First-principles data

LAK on r2SCAN geometries predicts that a Zn atom (bonded to 3 O; to 4 O without the defect; 2.19 Å from the defect) at an O vacancy (charge +2; the missing O was bonded to 1 Ga and 3 Zn; nearest metals Ga at 2.1 Å, Zn at 2.2 Å, Zn at 2.3 Å, Zn at 2.4 Å and Zn at 3.7 Å) in amorphous Ga-Zn-O with Ga:Zn = 1:1 (remark: such values missed their lab check; a learned potential made the glass) has a QCC C_Q for Zn-67 of 56.9 MHz.

r2SCAN gives one H substituting for O in amorphous In-Si-Zn oxide (In:Si:Zn = 3:1:2) (site-averaged value) (remark: a learned potential made the glass; not checked against measurements) an insertion energy per H into the vacancy from H2 gas, empty charge state 0, filled charge state +1, EF = CBM (negative means favourable) of -0.49 eV and an insertion energy per H into the vacancy from H2 gas, empty charge state +2, filled charge state +1, EF = CBM (negative means favourable) of -0.35 eV.

HISS predicts that zirconium incorporated on the silicon sublattice neighboring zirconium incorporated on the silicon sublattice (Zr_Si–Zr_Si) in alpha-quartz SiO2 (net magnetization 1 μB (q = +1), 0 μB (q = 0)) (remark: it has rearranged away from the named sites; the pair isn't bound at some charges; from an extrapolated curve; such values missed their lab check) has an E_rel (q = +1, from the q = 0 geometry) of 2.16 eV.

RPBE//r2SCAN+rVV10 gives the reaction NH3(g) → NH2* + H* (dissociative adsorption; NH2 goes to the Ga atom and H to the N atom) at two bonded surface atoms (bare Ga and bare N) on clean GaN(10-10), strained by −1.5% in its plane (1.28 nm² cell) (remark: not checked against measurements; a state may be no true minimum) an energy of reaction, from isolated reactants to product of -1.38 eV.

HISS predicts that fluorine incorporated on the oxygen sublattice neighboring lutetium incorporated on the hafnium sublattice (F_O–Lu_Hf) in monoclinic HfO2 (P21/c) (oxygen site having 3 hafnium neighbours, mean distance 2.08 Å, excess of spin-up over spin-down worth 0 μB at charge 0 and 1 μB at charge -1) (remark: depends on the cell's size; such values missed their lab check) has an E_rel (q = 0, from the q = -1 geometry) of 1.16 eV, a HR factor, q = 0, starting at the q = -1 geometry of 29, an effective phonon energy ħΩ in charge state 0, along the 0/-1 configuration coordinate of 34 meV and an effective phonon energy ħΩ in charge state -1, along the 0/-1 configuration coordinate of 31 meV.

transition-state theory on r2SCAN+rVV10 gives the reaction Si-O + HF → Si-F + H-O of one molecule with one Si-O bond in amorphous phase of CaMgSi2O6 (at one 1.6 Å bond chosen for a low-energy saddle point, where the Si under attack has 4 O neighbours and the leaving O has 1 Si and 2 Ca, its other bonds lying at 94° and 134° to this one) (remark: not checked against measurements; a learned potential made the glass; other bonds change too; may be several orders of magnitude too high; the search is unsure in glasses with a metal; includes the molecule's move from another atom, where it may react more easily; rough, as the saddle's unstable mode wasn't resolved; the attacked bond doesn't fully break; no tunnelling or back reaction) a base-10 logarithm of the unimolecular rate constant in s⁻¹ for reaction of the pre-reactive complex at 25 °C of 1.9.

RPBE//rev-vdW-DF2 predicts that Al–acac bond scission in Al(acac)(CH3)* yielding Al(CH3)* + acac* on Rh(100) (acac: acetylacetonate) has an activation energy from the adsorbed reactant of 0.99 eV.

PBEsol gives t-Hf0.5Zr0.5O2 (space group P42/nmc) with 3.12% Sr on cation sites, 1.56% compensating V_O and 3.12% uncompensated V_O, each per O site (zero stress, one Zr16Hf15SrO61 special quasirandom structure (SQS)) (remark: the same calculation in r2SCAN+rVV10 missed its lab check; the tetragonal cell is distorted, and is tetragonal only on average) a mean static dielectric constant at fixed strain of 33.8, a smallest principal component of the clamped static dielectric tensor of 27.5, an intermediate principal component of the static permittivity tensor (clamped) of 35.3 and a maximum principal value of the clamped static dielectric tensor (constant strain) of 38.7.